Calculated properties

## hydroxylated α-cristobalite SiO2(101) (single silanols, 4.9 OH/nm²), reaction O-SiI3* + NH3 → O-SiI2(NH2)* + HI (co-reactant's ligand exchange; following O-H* + SiI4 → O-SiI3* + HI; the grafted Si is bonded to one O of the surface), A_cell = 1.63 nm²
r2SCAN+rVV10 results
outward dipole of the supercell after the reaction and removal of any gaseous by-product, minus that of the pre-reaction surface: 0.11 e Å

## (100) silicon with a 2×1 dimer reconstruction and every dimer atom singly H-terminated, etch step (*Si)2(*SiH)SnH + HCl(g) → (*Si)(*SiH)SnHCl + *SiH (HCl breaking the Sn-Si back bond; Sn in place of the reacting Si atom), A_cell = 1.18 nm²
r2SCAN+rVV10 results
Δμ⊥ per cell (outward positive, post-step minus pre-step surface, any gas product gone): -0.27 e Å

## Ge(111), with one H on each top Ge atom, etch step (*Ge)SiH2F → *GeF + SiH2(g) (SiH2 leaving), 1.25 nm² cell
r2SCAN+rVV10 results
remark: other bonds change too
Δμ⊥ per cell (outward positive, post-step minus pre-step surface, any gas product gone): -0.14 e Å